Computed values

When a V_Si center in beta-SiC (3C polytype, charge +1, spin 1/2, about C2v symmetry, nucleus: Si with 4 C at 1.85 to 1.90 Å, 1.85 Å from the atom with the most spin, mean of 6 alike) is calculated with DD-PBE0 on HSE06 geometries (remark: a lower, rearranged state exists; the state is in doubt; may be spin-contaminated), the net spin on the atom (in its Voronoi cell) is 0.009 electrons. When a Co_i center in baddeleyite-type HfO2 (charge +1, spin 1, about Ci symmetry, nucleus: Hf with 7 O at 2.08 to 2.26 Å and 1 Co at 2.48 Å, 2.48 Å from the atom with the most spin, mean of 2 alike) is calculated with DD-PBE0 on HSE06 geometries, the net spin on the atom (in its Voronoi cell) is -0.025 electrons. When a F_O-F_i pair in InGaZnO4 in P2/m, #10 (Ga and Zn ordered in rows, charge +2, spin 1, on the O site with 2 Ga and 2 Zn at a mean 1.99 Å, about C1 symmetry, nucleus: F with 1 Ga at 1.84 Å, part of the defect, 5.86 Å from the atom with the most spin) is calculated with HSE (remark: the defect's images may have set the spin's place), the net spin on the atom (in its Voronoi cell) is 0.001 electrons and the net p spin on the atom (in its PAW sphere) is 0.001 electrons. We ran HSE on an As_Si-V_O pair in quartz (SiO2) in P3_221, #154 (charge 0, spin 1/2, about C1 symmetry, nucleus: Si with 3 O at 1.62 to 1.63 Å, with the most spin) and found that its net spin on the atom (in its Voronoi cell) is 0.518 electrons, its net s spin on the atom (in its PAW sphere) is 0.108 electrons, its net p spin on the atom (in its PAW sphere) is 0.137 electrons and its net d spin on the atom (in its PAW sphere) is 0.019 electrons. We ran HSE on a N_i center in β-Si3N4 in P6_3/m, #176 (charge +2, spin 1/2, about Cs symmetry, nucleus: Si with 4 N at 1.67 to 1.94 Å, 2.68 Å from the atom with the most spin) and found that its net spin on the atom (in its Voronoi cell) is 0.035 electrons, its net s spin on the atom (in its PAW sphere) is 0.005 electrons, its net p spin on the atom (in its PAW sphere) is 0.018 electrons and its net d spin on the atom (in its PAW sphere) is 0.009 electrons. We ran r²SCAN on HSE06 geometries on a Fe_i center in zinc-blende SiGe (an ordered alloy, charge 0, spin 1, about Td symmetry, nucleus: Si with 4 Ge at 2.39 to 2.40 Å, 4.61 Å from the atom with the most spin, mean of 12 alike) and found that its net spin on the atom (in its Voronoi cell) is 0.003 electrons. When Fe on Sn's site in rutile SnO2 in P42/mnm (charge -1, spin 5/2, about D2h symmetry, nucleus: Sn with 6 O at 2.03 to 2.08 Å, 3.69 Å from the atom with the most spin, mean of 8 alike) is calculated with DD-PBE0 on HSE06 geometries, the net spin on the atom (in its Voronoi cell) is 0.003 electrons. We ran PBEsol on HSE06 geometries on C on O's site next to a vacancy of O in monoclinic ZrO2 in P21/c (charge +1, spin 1/2, on the O site with 4 Zr at a mean 2.21 Å and the O site with 3 Zr at a mean 2.09 Å, about C1 symmetry, nucleus: Zr with 6 O at 2.06 to 2.32 Å and 1 C at 2.39 Å, 2.39 Å from the atom with the most spin) (remark: this charge is never the stable one) and found that its net spin on the atom (in its Voronoi cell) is 0.028 electrons. We ran r²SCAN on HSE06 geometries on As on Si's site next to interstitial F in diamond cubic Si in Fd-3m (charge +1, spin 1/2, about Cs symmetry, nucleus: Si with 1 F at 1.84 Å, 2 Si at 2.32 Å and 1 As at 2.40 Å, with the most spin) (remark: this charge is never the stable one; probably depends on the cell's size) and found that its net spin on the atom (in its Voronoi cell) is 0.238 electrons. When an As_Zn center in wurtzite ZnO in P6_3mc, #186 (charge +2, spin 1/2, about C3v symmetry, nucleus: Zn with 4 O at 1.96 to 1.99 Å, 5.63 Å from the atom with the most spin, mean of 3 alike) is calculated with r²SCAN on HSE06 geometries (remark: this charge is never the stable one), the net spin on the atom (in its Voronoi cell) is 0.001 electrons. When a V_O center in hafnon (HfSiO4) (charge -3, spin 1/2, about Cs symmetry, nucleus: Si with 3 O at 1.77 to 1.78 Å and 1 Hf at 2.53 Å, 2.53 Å from the atom with the most spin) is calculated with PBEsol on HSE06 geometries (remark: the state is in doubt), the net spin on the atom (in its Voronoi cell) is 0.209 electrons. When a vacancy of Ga in zinc-blende GaAs in F-43m (charge -1, spin 1, about C3v symmetry, nucleus: Ga with 4 As at 2.44 to 2.47 Å, 2.44 Å from the atom with the most spin, mean of 3 alike) is calculated with HSE (remark: probably depends on the cell's size), the net spin on the atom (in its Voronoi cell) is 0.009 electrons, the net s spin on the atom (in its PAW sphere) is -0.003 electrons, the net p spin on the atom (in its PAW sphere) is 0.001 electrons and the net d spin on the atom (in its PAW sphere) is 0.006 electrons. We ran r²SCAN on HSE06 geometries on an As_N center in wurtzite GaN (charge +1, spin 1/2, about C1 symmetry, nucleus: N with 4 Ga at 1.93 to 1.97 Å, 3.2 Å from the atom with the most spin) and found that its net spin on the atom (in its Voronoi cell) is 0.087 electrons. We ran r²SCAN on HSE06 geometries on a V_Ga-V_P pair in 3C-GaP (charge -3, spin 1/2, about Cs symmetry, nucleus: Ga with 3 P at 2.39 to 2.41 Å, with the most spin) and found that its net spin on the atom (in its Voronoi cell) is 0.406 electrons. When a C_N-V_N pair in sinoite (Si2N2O) (charge -1, spin 1/2, about C1 symmetry, nucleus: Si with 1 O at 1.62 Å and 3 N at 1.70 to 1.72 Å, 2.95 Å from the atom with the most spin) is calculated with HSE, the net spin on the atom (in its Voronoi cell) is 0.012 electrons, the net s spin on the atom (in its PAW sphere) is 0.004 electrons, the net p spin on the atom (in its PAW sphere) is 0.006 electrons and the net d spin on the atom (in its PAW sphere) is 0.002 electrons. When Cu on Hf's site in HfZrO4 in Pc (polar orthorhombic phase, Hf and Zr in alternate (001) planes, charge 0, spin 3/2, about C1 symmetry, nucleus: Cu with 6 O at 1.96 to 2.17 Å, part of the defect and with the most spin) is calculated with r²SCAN on HSE06 geometries (remark: a lower, rearranged state exists), the net spin on the atom (in its Voronoi cell) is 0.971 electrons. When a vacancy of La next to a vacancy of O in hexagonal La2O3 in P-3m1 (charge -2, spin 1/2, on the O site with 4 La at a mean 2.39 Å, about Cs symmetry, nucleus: La with 6 O at 2.31 to 2.83 Å, with the most spin) is calculated with r²SCAN on HSE06 geometries, the net spin on the atom (in its Voronoi cell) is 0.218 electrons. We ran DD-PBE0 on HSE06 geometries on a P_N center in wurtzite AlN (charge +1, spin 1/2, about C3v symmetry, nucleus: P with 4 Al at 2.22 to 2.42 Å, part of the defect and with the most spin) and found that its net spin on the atom (in its Voronoi cell) is 0.514 electrons.